DFT results

When the reaction CH4* → CH3* + H* on Al/Ni-terminated NiAl(110) is calculated with r2SCAN+rVV10//rev-vdW-DF2 (remark: not checked against measurements), the energy of reaction with all species adsorbed separately is 0.33 eV.
When *IrF2 → *IrF + *F on the Al/Ir-terminated IrAl(110) facet is calculated with rev-vdW-DF2 (remark: this method puts whole depositions too far uphill), the energy of reaction with all species adsorbed separately is -0.47 eV.
When Mo(NH2)(CO)2* dissociation to Mo(NH)(CO)2* and H* on the Mo/N termination of β-Mo2N(001) is calculated with rev-vdW-DF2 (remark: this method puts whole depositions too far uphill; the surface itself rearranges), the energy of reaction with all species adsorbed separately is 0.49 eV.
When dissociation of adsorbed Al(Me-amd)(C2H5) into adsorbed Al(C2H5) and adsorbed Me-amd on the Al/Rh-terminated (110) surface of RhAl (Me-amd: N,N'-dimethylacetamidinate) is calculated with r2SCAN+rVV10//rev-vdW-DF2 (remark: this method puts whole depositions too far uphill), the energy of reaction with all species adsorbed separately is 0.10 eV.
We ran rev-vdW-DF2//r2SCAN+rVV10 on the reaction Ru(C6H6)(chd) → C12H13Ru* + H* (by C-H scission; Ru(C6H6)(chd) = (benzene)(1,3-cyclohexadiene)ruthenium) at a full inhibitor layer of (dimethylamino)trimethylsilane (bound by SiMe3(NMe2) → SiC5H14N* + ½ H2; 1.9 per nm²), less one molecule per cell, on clean (0001) facet of Ru (1.57 nm² cell) (remark: not checked against measurements) and found that its reaction energy from the separated reactants to the adsorbed products is -1.90 eV.
When the reaction Ir(hfac)* → Ir(CF3C(O)CC(CF3)O)* + H* on Ir(211) (hfac: hexafluoroacetylacetonate) is calculated with RPBE//rev-vdW-DF2 (remark: this method puts whole depositions too far uphill), the energy of reaction with all species adsorbed separately is -0.29 eV.
When the etch step CCl4(g) → CCl3 (near the surface, with no covalent bond to it) + Cl (on 1 Co and 1 Si) (CCl4 breaking its C-Cl bond) on clean Si–Co–Si-terminated CoSi2(111) (1.10 nm² cell) is calculated with RPBE//r2SCAN+rVV10 (remark: not checked against measurements; the path was followed in a higher electronic state), the reaction energy ΔEr from the isolated reactants to the product is 0.07 eV.
We ran RPBE//rev-vdW-DF2 on the reaction RuH2(PF3)4* + H* → RuH(PF3)4* + H2* on Al-terminated RuAl(100) (remark: this method puts whole depositions too far uphill) and found that its energy of reaction with all species adsorbed separately is -0.57 eV.